First-principles data

[PBE+D3(BJ)] Cd1 Cl1 N1 Zn1 (P3m1, No. 156): volume = 20 Å³/atom
[PBE] F4 Mg1 Pd1 (Cmmm, No. 65), +1% (010) biaxial strain: volume = 13 Å³/atom